DFT results

Task: estimate the r²SCAN molecular dynamics result for the Al knock-on in AlN (P6_3mc) (wurtzite phase, 61.6 eV PKA bonded to 4 N, 192 atoms, T = 0 K, launched ~3° off [11-20] and 33° off the vector to a bonded neighbor, aimed to miss the Al atom 3.1 Å ahead by 0.2 Å, one MD run).
Answer: number of vacant Al sites left 0.00, number of vacant N sites left 1, number of atoms left out of place (interstitial, shifted or on another element's site) 2, number of atoms that took a like atom's site 1 and final distance of the struck atom from its site 0.0 Å